Q: What does r2SCAN meta-GGA give for orthorhombic InBi2S4 [Pbam]?
A: The ε′(633 nm) is 10 and the imaginary part of the dielectric function at 633 nm is 2.1.

Task: estimate the r2SCAN meta-GGA result for hexagonal Sn3Pd2RhLa3 [P-62m].
Answer: ε′(633 nm) 4.1 and imaginary part of the dielectric function at 633 nm 20

Task: estimate the r2SCAN meta-GGA result for Y6N5 [C2/m].
Answer: ε′(633 nm) 3.5 and imaginary part of the dielectric function at 633 nm 3.3

Q: What does r2SCAN meta-GGA give for tetragonal Ga6MgY [P4/mmm]?
A: The ε′(633 nm) is -31 and the imaginary part of the dielectric function at 633 nm is 32.

Task: estimate the r2SCAN meta-GGA result for tetragonal In5PtPd4 [P4/mmm].
Answer: ε′(633 nm) -2.6 and imaginary part of the dielectric function at 633 nm 6.7

Q: What does r2SCAN meta-GGA give for tetragonal Ga4InIr3Sr2 [P-4m2]?
A: The ε′(633 nm) is -5.1 and the imaginary part of the dielectric function at 633 nm is 18.

Task: estimate the r2SCAN meta-GGA result for tetragonal Rh3NiTi8 [P4/mmm].
Answer: ε′(633 nm) 4.1 and imaginary part of the dielectric function at 633 nm 33

Q: What does r2SCAN meta-GGA give for Zr2Pd2Al [P4/mbm]?
A: The ε′(633 nm) is 0.97 and the imaginary part of the dielectric function at 633 nm is 21.

Q: What does r2SCAN meta-GGA give for filled skutterudite Ir4BaAs12?
A: The ε′(633 nm) is 16 and the imaginary part of the dielectric function at 633 nm is 4.8.

Task: estimate the r2SCAN meta-GGA result for tetragonal Zn4AuPt3Ca2 [P-4m2].
Answer: ε′(633 nm) -7.7 and imaginary part of the dielectric function at 633 nm 17

Q: What does r2SCAN meta-GGA give for cubic SnGaIn2 [Fm-3m]?
A: The ε′(633 nm) is -50 and the imaginary part of the dielectric function at 633 nm is 21.

Q: What does r2SCAN meta-GGA give for orthorhombic Al2ZnAu2 [Pmmn]?
A: The ε′(633 nm) is -5.3 and the imaginary part of the dielectric function at 633 nm is 18.

Task: estimate the r2SCAN meta-GGA result for hexagonal CuPdCa2Sb2 [P-6m2].
Answer: ε′(633 nm) 5.5 and imaginary part of the dielectric function at 633 nm 13

Task: estimate the r2SCAN meta-GGA result for LaRuIrB2 [I-4m2].
Answer: ε′(633 nm) 10 and imaginary part of the dielectric function at 633 nm 13

Task: estimate the r2SCAN meta-GGA result for cubic Os4PrAs12 [Im-3].
Answer: ε′(633 nm) 17 and imaginary part of the dielectric function at 633 nm 13

Task: estimate the r2SCAN meta-GGA result for orthorhombic Al2NiY [Cmcm].
Answer: ε′(633 nm) -0.87 and imaginary part of the dielectric function at 633 nm 19

Q: What does r2SCAN meta-GGA give for Mg2ZrZn3 [P4/mmm]?
A: The ε′(633 nm) is -6.3 and the imaginary part of the dielectric function at 633 nm is 23.

Q: What does r2SCAN meta-GGA give for hexagonal Ga2Ag3Ba [P6/mmm]?
A: The ε′(633 nm) is -15 and the imaginary part of the dielectric function at 633 nm is 17.

Q: What does r2SCAN meta-GGA give for tetragonal Ag5Mg3 [P4/mmm]?
A: The ε′(633 nm) is -17 and the imaginary part of the dielectric function at 633 nm is 5.7.

Task: estimate the r2SCAN meta-GGA result for Sr2Au2Pb [Cmmm].
Answer: ε′(633 nm) -1.6 and imaginary part of the dielectric function at 633 nm 10

Q: What does r2SCAN meta-GGA give for tetragonal Ir4NdB4 [P42/n]?
A: The ε′(633 nm) is 11 and the imaginary part of the dielectric function at 633 nm is 19.

Task: estimate the r2SCAN meta-GGA result for orthorhombic CoTiAs [Pnma].
Answer: ε′(633 nm) 3.7 and imaginary part of the dielectric function at 633 nm 22

Task: estimate the r2SCAN meta-GGA result for rhombohedral LaB2C [R-3m].
Answer: ε′(633 nm) 5.1 and imaginary part of the dielectric function at 633 nm 12

Q: What does r2SCAN meta-GGA give for cubic In2MgCa [Fm-3m]?
A: The ε′(633 nm) is -17 and the imaginary part of the dielectric function at 633 nm is 8.5.